## the gas-phase reaction Al(N(CH3)2)2(CH3) → Al(N(CH3)2)2 + CH3
ωB97M-V//PBE0-D3(BJ) results
remark: not checked against measurements
reaction enthalpy at 298 K: 367.5 kJ/mol

## gas-phase reaction Al(N(CH3)2)2(MeCp) → Al(cyclo[C(CH2)CHCHCHCH])(N(CH3)2) + HN(CH3)2
RPBE//PBE0-D3(BJ) results
remark: not checked against measurements
reaction enthalpy at 298 K: 152.6 kJ/mol

## gas-phase reaction Cu(dmap) + H2O → Cu(OH) + Hdmap, dmap: 1-dimethylamino-2-propoxo
CCSD(T)//PBE0-D3(BJ) results
remark: not checked against measurements; a large T1 diagnostic
reaction enthalpy at 298 K: 74.3 kJ/mol

## gas-phase reaction CH2CHCHCH2 → CH2CCCH2 + H2
rev-vdW-DF2//PBE0-D3(BJ) results
remark: not checked against measurements
reaction enthalpy at 298 K: 182.4 kJ/mol

## the gas-phase reaction SiH3(CH2SiMe3) → SiH2 + SiMe4
CCSD(T)//PBE0-D3(BJ) results
reaction enthalpy at 298 K: 231.6 kJ/mol

## the gas-phase reaction Cu(hfac)(vtms) + HF → CuF(vtms) + Hhfac, hfac: hexafluoroacetylacetonato, vtms: vinyltrimethylsilane
ωB97M-V//PBE0-D3(BJ) results
remark: not checked against measurements
reaction enthalpy at 298 K: 88.5 kJ/mol
Gibbs energy of reaction at 298 K and 1 bar: 71 kJ/mol
Gibbs energy of reaction at 500 K and 1 bar: 58 kJ/mol
Gibbs energy of reaction at 700 K and 1 bar: 46 kJ/mol

## the gas-phase reaction SnH3(NiPr2) → SnH3(NHiPr) + propene
ωB97M-V//PBE0-D3(BJ) results
remark: not checked against measurements
reaction enthalpy at 298 K: 63.2 kJ/mol
Gibbs energy of reaction at 298 K and 1 bar: 6 kJ/mol
Gibbs energy of reaction at 500 K and 1 bar: -34 kJ/mol
Gibbs energy of reaction at 700 K and 1 bar: -73 kJ/mol

## protonolysis reaction ScBr3(g) + N2H4(g) → Sc(NH2NH)Br2(g) + HBr(g)
CCSD(T)//ωB97X-D3(BJ) results
remark: the same calculation in ωB97M-V missed its lab check on transition metals' reaction enthalpies
reaction enthalpy at 298 K: 14.0 kJ/mol

## protonolysis channel of the gas-phase MoCl4 + (CH3)3CNH2 reaction leading to Mo((CH3)3CNH)Cl3 + HCl
ωB97M-V//ωB97X-D3(BJ) results
remark: this method missed its lab check on transition metals' reaction enthalpies
reaction enthalpy at 298 K: 4.9 kJ/mol
Gibbs energy of reaction at 100 °C and 1 bar: 11.1 kJ/mol
Gibbs energy of reaction at 200 °C and 1 bar: 13.1 kJ/mol
Gibbs energy of reaction at 300 °C and 1 bar: 15.1 kJ/mol
Gibbs energy of reaction at 400 °C and 1 bar: 16.9 kJ/mol

## gas-phase reaction MoOCl4 + Si(OH)(OSiH3)3 → MoO(OSi(OSiH3)3)Cl3 + HCl, second reactant: a molecular model of a lone silanol; surface modeled: silica
r²SCAN-D4//ωB97X-D3(BJ) results
remark: not checked against measurements; the new group bends back onto the metal, which a surface may not allow
reaction enthalpy at 298 K: -28.6 kJ/mol

## gas-phase oxidative addition IrCp(CO) + NH3 → IrH(NH2)Cp(CO)
PBE0-D3(BJ)//ωB97X-D3(BJ) results
remark: the same calculation in ωB97M-V missed its lab check on transition metals' reaction enthalpies; strong spin-orbit coupling is left out
reaction enthalpy at 298 K: -130.2 kJ/mol

## the gas-phase ligand exchange TaF5 + Zn(C2H5)2 → Ta(C2H5)F4 + Zn(C2H5)F
CCSD(T)//ωB97X-D3(BJ) results
remark: not checked against measurements
reaction enthalpy at 298 K: 48.7 kJ/mol

## gas-phase reaction CH3CH2CCH → CH3CHCCH + H
r²SCAN-D4//PBE0-D3(BJ) results
remark: not checked against measurements
reaction enthalpy at 298 K: 335.5 kJ/mol

## gas-phase reaction CH3C(CH2)NC(CH3)NCCH2 → CH3C(NH)NCCH2 + CH2CCH2
optB88-vdW//PBE0-D3(BJ) results
remark: not checked against measurements
reaction enthalpy at 298 K: 134.0 kJ/mol

## gas-phase reaction MoOCl4 + Si(OH)2(OSiH3)2 → Mo(OSi(OH)(OSiH3)2)(OH)Cl4, second reactant: a molecular model of a geminal silanol; surface modeled: silica
PBE0-D3(BJ)//ωB97X-D3(BJ) results
remark: not checked against measurements
reaction enthalpy at 298 K: 26.2 kJ/mol

## the gas-phase insertion CrO2Cl2 + SiH2 → CrO2(SiH2Cl)Cl
CCSD(T)//ωB97X-D3(BJ) results
remark: the same calculation in ωB97M-V missed its lab check on transition metals' reaction enthalpies; a large T1 diagnostic; a species has a lower, rearranged form
reaction enthalpy at 298 K: -282.7 kJ/mol

## gas-phase reaction SnCl3(NiPr2) → SnCl3(NHiPr) + propene
r²SCAN-D4//PBE0-D3(BJ) results
remark: not checked against measurements
reaction enthalpy at 298 K: 65.1 kJ/mol

## gas-phase reaction HfCpCl3 + C6H5OH → Hf(OC6H5)CpCl2 + HCl, second reactant: a molecular model of a phenolic hydroxyl; surface modeled: an oxidised carbon mask, or a resist
PW6B95-D3(BJ)//ωB97X-D3(BJ) results
remark: not checked against measurements
reaction enthalpy at 298 K: 10.6 kJ/mol

## the gas-phase reaction Sc(acac)3 → Sc(acac)2 + acac, acac: acetylacetonate
rev-vdW-DF2//PBE0-D3(BJ) results
remark: not checked against measurements
reaction enthalpy at 298 K: 407.4 kJ/mol

## gas-phase reaction InCl2(OEt) → InHCl2 + MeCHO
ωB97M(2)//PBE0-D3(BJ) results
remark: not checked against measurements
reaction enthalpy at 298 K: 75.3 kJ/mol

## gas-phase reaction GeH3(tBu) → GeH4 + Me2C=CH2
ωB97M-V//PBE0-D3(BJ) results
remark: not checked against measurements
reaction enthalpy at 298 K: 89.3 kJ/mol
Gibbs energy of reaction at 298 K and 1 bar: 44 kJ/mol
Gibbs energy of reaction at 500 K and 1 bar: 13 kJ/mol
Gibbs energy of reaction at 700 K and 1 bar: -17 kJ/mol

## gas-phase reaction MoO2I2 → MoO2I + I
optB88-vdW//PBE0-D3(BJ) results
remark: not checked against measurements
reaction enthalpy at 298 K: 296.1 kJ/mol

## gas-phase ligand exchange between MoBr4 and BH3 to form MoHBr3 and BH2Br
PW6B95-D3(BJ)//ωB97X-D3(BJ) results
remark: not checked against measurements
reaction enthalpy at 298 K: 33.4 kJ/mol

## gas-phase reaction Zn(C2H5)(acac) → ZnH(acac) + C2H4, acac: acetylacetonate
r²SCAN-D4//PBE0-D3(BJ) results
remark: the same calculation in ωB97M-V missed its lab check
reaction enthalpy at 298 K: 101.8 kJ/mol